DFT results

DFT-r2SCAN run on monoclinic Ag2PdF8 (P21/c) finished: ΔHf = -1.36 eV atom⁻¹
DFT-r2SCAN run on tetragonal Ag6AlSb (P4/mmm) finished: ΔHf = 0.02 eV atom⁻¹
DFT-r2SCAN run on tetragonal Fe2CoRhN (P4/mmm) finished: ΔHf = -0.11 eV atom⁻¹
r²SCAN+rVV10 run on C16H12BClN2 (P21) finished: ΔHf = -0.09 eV atom⁻¹
DFT-r2SCAN run on cubic MnCoRhSb (F-43m) finished: ΔHf = -0.33 eV atom⁻¹
DFT-r2SCAN run on orthorhombic Ba3Au2Sn7 (Cmmm) finished: ΔHf = -0.55 eV atom⁻¹
DFT-r2SCAN run on HfW2Fe9 (R-3m) finished: ΔHf = 0.07 eV atom⁻¹
r²SCAN+rVV10 run on orthorhombic CsCuThSe3 (Cmcm) finished: ΔHf = -1.56 eV atom⁻¹
r²SCAN+rVV10 run on K4Er3TmTe8 (R-3m) finished: ΔHf = -1.64 eV atom⁻¹
r²SCAN+rVV10 run on C7H12Cl3NO4S (P-1) finished: ΔHf = -0.47 eV atom⁻¹
DFT-r2SCAN run on Yb2Pd2Cd (P4/mbm) finished: ΔHf = -0.75 eV atom⁻¹
DFT-r2SCAN run on Ba5As (C2/m) finished: ΔHf = -0.48 eV atom⁻¹
r²SCAN+U+rVV10 run on cubic Tl2CuCrBr6 (Fm-3m) finished: ΔHf = -0.82 eV atom⁻¹
r²SCAN+rVV10 run on KVH2Cl8 (P-1) finished: ΔHf = -1.22 eV atom⁻¹
r²SCAN+rVV10 run on CuInCr4Te8 (F-43m) finished: ΔHf = -0.42 eV atom⁻¹
DFT-r2SCAN run on hexagonal TiCrGaC (P63mc) finished: ΔHf = -0.47 eV atom⁻¹